Simulation summary

| Formula | Symmetry | System | Method | Remark | Result |
|---|---|---|---|---|---|
| clean Rh(111) | - | surface Rh atom (bonded to 9 Rh, and to O of the adsorbate; 0.1 Å above the adsorbate-free surface's top heavy atom) beside intact adsorbed WOCl4, surface coverage 1.01 nm⁻² | r2SCAN+rVV10 | partly dissociated, with a bond stretched by over 18%; at best metastable, as a reacted form is lower | length of the shortest rhodium–rhodium bond 2.61 Å; d_max(Rh–Rh) 2.76 Å; d(Rh–O_ads) 2.13 Å |
| amorphous Ga-Zn oxide (Ga:Zn = 1:1) | - | Ga atom (with a share of the trapped electrons; neighbours O at 1.87, 1.89 and 1.96 Å; nearest metal Zn at 2.37 Å; 2.72 Å from the defect) at an O vacancy holding one H (charge -1; as H on metal; the missing O was bonded to 1 Ga and 2 Zn; nearest metals Zn at 1.5 Å, Zn at 2.1 Å, Ga at 2.7 Å, Ga at 2.9 Å and Ga at 3.4 Å) | HSE06 ΔSCF on r2SCAN geometries | not checked against measurements; a learned potential made the glass; metals trap two of the electrons; without the cell's charged background, about 0.2 eV higher per unit of positive charge | Ga 2p XPS binding energy shift vs. the mean over Ga atoms in the defect-free film -1.08 eV |
| tetragonal GeO2 | - | Zn on the Ge site (ZnGe), charge -1, spin 1/2, about D2h symmetry, nucleus: Ge with 6 O at 1.87 to 1.91 Å, 5.74 Å from the atom with the most spin, mean of 2 alike | r2SCAN on HSE06 geometries | the isotropic part lacks core polarization | isotropic ⁷³Ge hyperfine constant 0.77 MHz; ⁷³Ge dipolar hyperfine constant T (A∥ = a_iso + 2T) -0.01 MHz |
| AlN | - | Hf-S pair (HfAl–SN), lowest-energy configuration for each charge state | DD-r2SCAN | not checked against measurements | relaxation volume in charge state 0 21.2 Å^3; biaxial strain coefficient of the formation energy, (001) plane, tensile strain positive, charge state q = 0 -457 meV/%; strain coefficient of the formation energy for uniaxial stress along [100], tension positive, charge state q = 0 -163 meV/% |
| InP | F-43m | ordered alloy with scandium at a site fraction x = 1/8 on the indium sublattice, In7ScP8 (F-43m), uncharged cell | r²SCAN | good to about 1 Å³ | volume difference from the pure host crystal per scandium atom 1.1 Å^3 |
| substitutional F on the O site in amorphous In-Zn-O (In:Zn = 1:3) | - | O site, d(O–Zn) = 1.95, 2.00, 2.03 Å and d(O–In) = 2.05 Å in the defect-free cell | HSE06 (relaxed in HSE06) | a learned potential made the glass; not checked against measurements; one site in one model; one of its charges may have a lower form; includes a lasting rearrangement of the glass | E_CBM - E(-1/+1) -1.58 eV |
| H⁺ release from [Hf(C4H4O6)(H2O)6]²⁺ yielding [Hf(C4H3O6)(H2O)5]⁺ + H2O in water | - | ligand, in any protonation state: L-tartrate | ωB97M-V/SMD//B3LYP-D4 with no outer waters and a literature proton hydration energy | this method missed its lab check; the method's mean absolute error on like measurements is 4.1 log units | ionisation constant pKa at 25 °C -5.5; standard reaction Gibbs energy at 25 °C -31.6 kJ mol⁻¹ |
| dissociation of adsorbed CH3OH into adsorbed CH2OH and H on Cl-precovered Mo(110) (5.3 Cl atoms per nm²) | - | lateral cell area: 1.12 nm² | harmonic transition-state theory on r2SCAN+rVV10//rev-vdW-DF2 | the same calculation in rev-vdW-DF2 missed its lab check on clean surfaces' barriers; the barrier may be too high, as the path starts above the reactants' lowest state; any barrier to entering the layer is left out | log10 of the unblocked reaction probability per gas-surface encounter at 300 °C (no blocking by the layer) -5.3 |
| hydroxylated (101) face of α-cristobalite SiO2 with 4.9 OH nm⁻² present as single silanols | - | band of the N-H stretch of NH bonded to Mo and N (mixed with the symmetric N-H stretch of weakly hydrogen-bonded NH2 bonded to N; one mode per cell) at the reacting site after the step O-MoCl4* + N2H4 → O-MoCl3(NHNH2)* + HCl (earlier: MoCl5 binds at O-H and loses Cl as HCl), A_cell = 1.6 nm² | r2SCAN+rVV10 | the product may have lower forms | bond length averaged over the stretching bonds 1.020 Å; bond-projected interatomic force constant in Cartesian coordinates 39.3 eV/Å²; relative contribution of the named vibration to the band 77 % |
| cluster of 5 Zn atoms on Si(111) with each top Si atom bonded to one CH3 | - | most stable horizontal arrangement | r2SCAN+rVV10 | - | shortest Zn-Zn distance in the cluster 2.66 Å; shortest distance to a surface H atom 2.86 Å; qB(cluster) 0.06 e; net spin magnetization of the cluster by Hirshfeld partitioning 0.0 μ_B; adhesion energy relative to the free cluster frozen in its supported geometry (positive = bound) 0.70 eV |
| c-In2O3 | - | Hg on the In site (HgIn), charge 0, spin 1/2, on the In site with 6 O at a mean 2.19 Å, about C2 symmetry, nucleus: Hg with 4 O at 2.13 to 2.25 Å, part of the defect, 2.13 Å from the atom with the most spin | DD-PBE0 on HSE06 geometries | the isotropic part lacks core polarization | Fermi contact hyperfine coupling of ¹⁹⁹Hg -2423 MHz; anisotropic ¹⁹⁹Hg hyperfine constant b (A∥ = a + 2b) -132 MHz |
| the reactant complex of the gas-phase ligand exchange Rh(EtCp)(chd) + AlH3 → RhH(chd) + AlH2(EtCp) | - | singlet; chd: 1,3-cyclohexadiene | PBE0-D3(BJ)//ωB97X-D3(BJ) | not checked against measurements | H_rel (298 K, separated reactants as zero) -54.4 kJ mol⁻¹ |
| β-Si3N4(0001) surface with 6.0 NH2 groups and 6.0 NH groups per nm² | - | etch step (*N)2(*NH)Si(OH) + H2O(g) + NH3(g) → (*N)(*NH)Si(OH)2 + *NH + NH3(g) (H2O breaking the Si-N back bond (to *N), with NH3 as the proton's relay), 1.50 nm² slab model | HSE06-D3(BJ)//r2SCAN+rVV10 | r2SCAN+rVV10 missed its lab check on barriers | ΔE‡ relative to the adsorbed reactants 2.39 eV; barrier height relative to the separated reactants 1.47 eV; backward activation energy Ea,b (adsorbed products as reference) 0.78 eV; overall barrier height (greatest energy of any state above any preceding one, desorption steps included) 2.39 eV |
| amorphous multicomponent oxide with In, Ga and Zn cations in a mole ratio of 2:3:1 | - | Zn atom (bonded to 5 O; 3.64 Å from the defect) at interstitial H (charge +1; as a hydroxyl; nearest metals Zn at 2.3 Å, Ga at 2.6 Å, In at 2.6 Å, In at 2.7 Å and Ga at 2.9 Å) | r²SCAN | not checked against measurements; a learned potential made the glass; without the cell's charged background, about 0.2 eV higher per unit of positive charge; with the core hole its sign may differ | initial-state Zn 1s binding energy relative to the average for zinc in the defect-free film 0.18 eV; initial-state Zn 1s core-level binding energy shift relative to the same atom in the defect-free structure 0.13 eV |
| the reaction Al(CH3CH(CH2)CH3)2(Cp)* → Al(CH3CH(CH2)CH3)(Cp)* + CH3CH(CH2)CH3* on Al-terminated D023-ZrAl3(110) | - | - | rev-vdW-DF2 | - | length of the breaking Al-C bond in the transition state 2.37 Å; magnitude of the TS imaginary frequency with the slab atoms held fixed 41 cm^-1; q_Bader(ads) at the TS -1.00 e; zero-point energy correction to the forward activation energy 0.00 eV |
| GaAs | - | Ga-Se pair (GaAs–SeAs), charge -1, atom: Se with 4 Ga at 2.51 to 2.65 Å, part of the defect | r2SCAN ΔSCF | such values missed their lab check, which had only other elements; one k-point can split like atoms by about 0.3 eV | Se 3d XPS chemical shift vs. Se on the As site (q = +1) -0.57 eV; initial-state component of the Se 3d XPS chemical shift, referenced to selenium substituting for arsenic in the +1 charge state -0.56 eV; core-hole screening contribution to the Se 3d binding-energy shift with respect to substitutional Se_As with charge +1 -0.01 eV |
| GaN(0001)-(2×2)-Ga_ad, clean surface | - | reaction Al(CH3)3(g) → Al(CH3)2* + CH3* (dissociative adsorption; Al(CH3)2 goes to the Ga rest atom and CH3 to the Ga adatom) at an adatom and the nearest rest atom (bare Ga and bare Ga), lateral cell area of 1.05 nm² | HSE06-D3(BJ)//r2SCAN+rVV10 | r2SCAN+rVV10 missed its lab check on barriers; a higher saddle may lie on the way; the saddle covers only a later part of the step; the saddle covers only part of the step | Ea,rev 0.34 eV |
| an O vacancy in amorphous In-Ga-Zn oxide (In:Ga:Zn = 2:1:1) | - | - | HISS | a learned potential made the glass; not checked against measurements | standard deviation over samples of the barrier to long-range migration out of the deepest site, charge state +2 0.20 eV |
| gaseous Ru(CO)2(PF3) | - | name: dicarbonyl(trifluorophosphine)ruthenium | G0W0@ωB97X-D3(BJ)//ωB97X-D3(BJ) | not checked against measurements | binding energy of occupied level 7, counted from the highest, with levels of like energy grouped 15.8 eV; binding energy of occupied level 8, counted from the highest, with levels of like energy grouped 15.9 eV; binding energy of occupied level 9, counted from the highest, with levels of like energy grouped 15.9 eV; binding energy of occupied level 10, counted from the highest, with levels of like energy grouped 16.2 eV; binding energy of occupied level 11, counted from the highest, with levels of like energy grouped 17.3 eV; binding energy of occupied level 12, counted from the highest, with levels of like energy grouped 18.5 eV |
| amorphous multicomponent oxide with In, Ga and Zn cations in a mole ratio of 1:2:1 | - | O atom (bonded to 3 Ga; to 2 Ga and 1 Zn without the defect; 1.64 Å from the defect) at an O vacancy with one H 3.9 Å away (charge -1; as H on metal; the missing O was bonded to 2 Ga and 1 Zn; the metals nearest to the vacant site are Ga at 1.3 Å, Ga at 2.1 Å, In at 2.1 Å, Ga at 3.3 Å and Ga at 3.4 Å) | HSE06 on r2SCAN geometries | such values missed their lab check; a learned potential made the glass; metals trap two of the electrons, and in HSE06 such forms are almost never as stable as charge +1 | ¹⁷O QCC (C_Q) 6.39 MHz |
| ZrSiO4 | I41/amd | vacancy of O, net spin 0 μB at charge +2 and 1 μB at charge +1 | DD-r2SCAN | one charge is never the lowest (negative U) | mass-weighted structural difference ΔQ = (Σ mi ΔR_i²)^½ between charge states +2 and +1 6.52 amu^½ Å; peak atomic displacement for the +2/+1 charge-state pair 0.85 Å |
| the reaction OCHCC(O)O* → CC(O)O* + HCO* on Ir(100) | - | - | optB88-vdW//rev-vdW-DF2 | not checked against measurements | reaction energy at infinite separation of the adsorbed species 0.24 eV |
| second transition state for Si–O bond cleavage by aqueous F⁻ in the SiO2 cluster model SiF3-OSi(OH)3 | - | 4 further explicit waters, etchant at 1 mol/L, associative path; at this point: Si-O forms | B3LYP-D4/C-PCM | - | d(Si–O) for the bond to the leaving group 1.674 Å; magnitude of the imaginary wavenumber 75 cm^-1; Si-O distance (forming bond) 2.762 Å; ∠(incoming group···central atom–leaving group) 77 ° |
| ZnTe | - | Ga on the Zn site (GaZn), [defect] = 1×10²⁰ cm⁻³, q = +1, ignoring scattering from mobile carriers | r2SCAN + T-matrix and Boltzmann transport | this method missed its lab check on dopants that give free carriers; the defect's scattering is probably a little low | average phonon-defect scattering rate at 0.5 THz due to force-constant changes only 0.018 ns⁻¹; average phonon-defect scattering rate at 1 THz due to force-constant changes only 0.37 ns⁻¹; average phonon-defect scattering rate at 1.5 THz due to force-constant changes only 5.0 ns⁻¹; average phonon-defect scattering rate at 2 THz due to force-constant changes only 8.5 ns⁻¹ |